{"formula": "ordered CoIn₀.₂Al₀.₈ (110)", "sg": "P4/mmm, #123", "case": "4.0 Å thick", "xc": "DFT-PBEsol", "mean distance to the nearest neighbour [Å]": 2.433, "distance between the film's outermost nuclei [Å]": 2.690, "shortest distance between two atoms [Å]": 2.340}
{"formula": "Au2Sn3", "sg": "R-3c", "case": "(10-11) surface, 11.7 Å film", "xc": "DFT-r2SCAN", "mean distance to the nearest neighbour [Å]": 2.729, "distance between the film's outermost nuclei [Å]": 9.414, "shortest distance between two atoms [Å]": 2.704}
{"formula": "Ti3W3Al2", "sg": "R32", "case": "(10-10) surface, 8.2 Å film", "xc": "DFT-r2SCAN", "mean distance to the nearest neighbour [Å]": 2.569, "distance between the film's outermost nuclei [Å]": 6.809, "shortest distance between two atoms [Å]": 2.497}
{"formula": "TaSnSSe₃", "sg": "Pm, #6", "case": "sheet, 2 layers thick", "xc": "r2SCAN+D3(BJ)", "mean distance to the nearest neighbour [Å]": 2.564, "height between the outermost atoms [Å]": 9.151, "mean spacing of the layers [Å]": 6.049}
{"formula": "VTe₂", "sg": "R3m, #160", "case": "sheet, 3 layers thick", "xc": "r2SCAN+D3(BJ)", "mean distance to the nearest neighbour [Å]": 2.707, "height between the outermost atoms [Å]": 17.31, "mean spacing of the layers [Å]": 6.921}
{"formula": "PtPdTe₂Se₂ (010)", "sg": "Pc, #7", "case": "19.6 Å thick", "xc": "DFT-r2SCAN", "mean distance to the nearest neighbour [Å]": 2.619, "distance between the film's outermost nuclei [Å]": 17.88, "shortest distance between two atoms [Å]": 2.556}
{"formula": "Ti₃AuAl₂ (010)", "sg": "Cmmm, #65", "case": "5.9 Å thick", "xc": "DFT-r2SCAN", "mean distance to the nearest neighbour [Å]": 2.744, "distance between the film's outermost nuclei [Å]": 3.876, "shortest distance between two atoms [Å]": 2.734}
{"formula": "La₃ZnN (11-20)", "sg": "R-3c, #167", "case": "3.5 Å thick", "xc": "DFT-r2SCAN", "mean distance to the nearest neighbour [Å]": 2.516, "distance between the film's outermost nuclei [Å]": 1.916, "shortest distance between two atoms [Å]": 2.302}
{"formula": "La₃RhIn₃Sn₂ (10-10)", "sg": "P-62m, #189", "case": "19.9 Å thick", "xc": "DFT-r2SCAN", "mean distance to the nearest neighbour [Å]": 2.965, "distance between the film's outermost nuclei [Å]": 18.35, "shortest distance between two atoms [Å]": 2.822}
{"formula": "In₄GaTe₃Se₂ (010)", "sg": "R3m, #160", "case": "8.4 Å thick", "xc": "DFT-PBEsol", "mean distance to the nearest neighbour [Å]": 2.761, "distance between the film's outermost nuclei [Å]": 7.064, "shortest distance between two atoms [Å]": 2.449}
{"formula": "RbNaZnS₂ (100)", "sg": "C2/c, #15", "case": "10.1 Å thick", "xc": "DFT-HSE06", "mean distance to the nearest neighbour [Å]": 2.574, "distance between the film's outermost nuclei [Å]": 9.029, "shortest distance between two atoms [Å]": 2.295}
{"formula": "V₇Rh (100)", "sg": "I4/mmm, #139", "case": "4.2 Å thick", "xc": "DFT-r2SCAN", "mean distance to the nearest neighbour [Å]": 2.400, "distance between the film's outermost nuclei [Å]": 2.113, "shortest distance between two atoms [Å]": 2.361}
{"formula": "HfAg₃ (100)", "sg": "P4/nmm, #129", "case": "9.6 Å thick", "xc": "DFT-r2SCAN", "mean distance to the nearest neighbour [Å]": 2.849, "distance between the film's outermost nuclei [Å]": 8.124, "shortest distance between two atoms [Å]": 2.764}
{"formula": "Mn₃P", "case": "(001) film, thickness ≈ 9 Å, Cr substituted for the outermost Mn", "xc": "DFT-PBEsol", "remark": "doubtful", "mean distance to the nearest neighbour [Å]": 2.267, "height between the outermost atoms [Å]": 7.192, "distance from a replaced site to the nearest atom of the rest of the film [Å]": 2.349}
{"formula": "Sr₂Ni₃ (10-10)", "sg": "P-3m1, #164", "case": "3.5 Å thick", "xc": "DFT-r2SCAN", "mean distance to the nearest neighbour [Å]": 2.476, "distance between the film's outermost nuclei [Å]": 2.185, "shortest distance between two atoms [Å]": 2.259}
{"formula": "ordered Sr₀.₂₅Ca₀.₇₅Cu (11-20)", "sg": "P3m1, #156", "case": "4.2 Å thick", "xc": "DFT-r2SCAN", "mean distance to the nearest neighbour [Å]": 2.645, "distance between the film's outermost nuclei [Å]": 2.136, "shortest distance between two atoms [Å]": 2.337}
{"formula": "CsRb₂LaF₆ (010)", "sg": "C2/m, #12", "case": "10.5 Å thick", "xc": "DFT-HSE06", "mean distance to the nearest neighbour [Å]": 2.455, "distance between the film's outermost nuclei [Å]": 9.589, "shortest distance between two atoms [Å]": 2.259}
{"formula": "WRu₅ (10-10)", "sg": "P-62m, #189", "case": "12.2 Å thick", "xc": "DFT-r2SCAN", "mean distance to the nearest neighbour [Å]": 2.625, "distance between the film's outermost nuclei [Å]": 10.79, "shortest distance between two atoms [Å]": 2.559}
{"formula": "NbRhCuIn", "sg": "F-43m", "case": "(110) surface, 8.9 Å film", "xc": "DFT-r2SCAN", "mean distance to the nearest neighbour [Å]": 2.600, "distance between the film's outermost nuclei [Å]": 7.135, "shortest distance between two atoms [Å]": 2.533}
{"formula": "Sc2Se3", "sg": "P21/m", "case": "(100) surface, 13.0 Å film", "xc": "DFT-HSE06", "mean distance to the nearest neighbour [Å]": 2.602, "distance between the film's outermost nuclei [Å]": 13.24, "shortest distance between two atoms [Å]": 2.486}
{"formula": "InGa₄NAs₄ (010)", "sg": "Cm, #8", "case": "3.9 Å thick", "xc": "DFT-r2SCAN", "mean distance to the nearest neighbour [Å]": 2.207, "distance between the film's outermost nuclei [Å]": 3.347, "shortest distance between two atoms [Å]": 1.855}
{"formula": "ScAuSnS₂Se (010)", "sg": "Cmcm, #63", "case": "21.0 Å thick", "xc": "DFT-HSE06", "mean distance to the nearest neighbour [Å]": 2.502, "distance between the film's outermost nuclei [Å]": 19.65, "shortest distance between two atoms [Å]": 2.323}
{"formula": "orthorhombic ZnGeN2", "sg": "Pna21", "case": "(010) surface, 9.6 Å film", "xc": "DFT-PBEsol", "mean distance to the nearest neighbour [Å]": 1.872, "distance between the film's outermost nuclei [Å]": 8.389, "shortest distance between two atoms [Å]": 1.778}
{"formula": "Ir4Rh4Ni", "case": "(110) film, about 11 Å thick (on the ordered crystal's own axes), with Pt for the outermost Ir", "xc": "DFT-PBEsol", "mean distance to the nearest neighbour [Å]": 2.612, "height between the outermost atoms [Å]": 9.288, "distance from a replaced site to the nearest atom of the rest of the film [Å]": 2.616}